Simulation summary

GGA-PBE predicts that the (110) face of chalcopyrite copper gallium diselenide (5.9 Å film) has an electron affinity of 4.67 eV. In the lab, CuGaSe2 (I-42d) shows an electron affinity of 4 eV.

GGA-PBEsol gives the (112̄0) face of Al₅PAs₃Sb (R3m, no. 160) (6.1 Å film) an electron affinity of 5.13 eV.

LDA+U predicts that the (100) face of zirconium titanate (Pmma, no. 51) (9.7 Å film) has an electron affinity of 3.97 eV.

PBE+D3(BJ) gives a sheet of GaAlTe₂ (P3m1, no. 156) (3 layers) (remark: doubtful) an electron affinity of 3.96 eV.

GGA-PBE gives the (101̄0) face of Ti₂InN₃ (P3̄m1, no. 164) (5.3 Å film) an electron affinity of 4.56 eV.

HSE gives the (100) face of In₃PAsSb (Imm2, no. 44) (10.9 Å film) an electron affinity of 3.89 eV.

PBE+D3(BJ) gives a sheet of MoWS₄ (C2/m, no. 12) (1 layer) an electron affinity of 4.02 eV.

GGA-PBEsol gives the (100) surface of CrTaO4 (Pmn21) (7.6 Å film) an electron affinity of 5.15 eV.

PBE0 predicts that the (112̄0) face of InGa₂PAs₂ (P3m1, no. 156) (10.3 Å film) has an electron affinity of 3.55 eV.

LDA gives a sheet of BiSb5Te9 (Cm) (1 layer) an electron affinity of 4.35 eV.

GGA-PBE predicts that the (112̄0) face of In₄AlN₂Sb₃ (R3m, no. 160) (8.3 Å film) has an electron affinity of 4.35 eV.

GGA-PBE predicts that the (010) face of SnGe₂SeTe₂ (Cm, no. 8) (6.3 Å film) has an electron affinity of 4.06 eV.

optB88-vdW predicts that the (112̄0) face of Sc₃InN₄ (R3̄m, no. 166) (6.5 Å film) has an electron affinity of 3.36 eV.

r²SCAN predicts that the (11-20) surface of wurtzite SiGe (P63mc) (9.9 Å film, hydrogen-capped) has an electron affinity of 3.13 eV.

GGA-PBE gives the (001) face of YSc₄N₅ (I4/m, no. 87) (9.2 Å film) an electron affinity of 3.22 eV.

PBE+D3(BJ) gives the (100) face of CsNa₂BO₃ (Pmmn, no. 59) (8.8 Å film) an electron affinity of 2.32 eV.

GGA-PBE gives the (0001) face of corundum-type indium oxide (7.4 Å film) an electron affinity of 5.08 eV. In the lab, In2O3 (Ia-3) shows an electron affinity of 4.5 eV.

PW91 gives the (010) face of BaSbBr (Fdd2, no. 43) (12.8 Å film) an electron affinity of 3.31 eV.

PW91 gives the (112̄0) face of Al₂PAs (R3m, no. 160) (9.9 Å film) an electron affinity of 4.53 eV.

HSE predicts that a sheet of WMoSe4 (Pmmn) (2 layers) has an electron affinity of 3.72 eV.

rev-vdW-DF2 predicts that a sheet of cadmium chloride (R3̄m, no. 166) (3 layers) has an electron affinity of 4.59 eV.

HSE06@PBE gives the (010) face of InAlP₂ (Cm, no. 8) (6.0 Å film) an electron affinity of 4.12 eV.

r²SCAN+D3(BJ) predicts that the (100) face of Sc₂S₂Se (I4̄m2, no. 119) (3.8 Å film) has an electron affinity of 4.29 eV.

LAK gives the (001) surface of CdSnO3 (Pnma) (8.3 Å film) an electron affinity of 5.79 eV.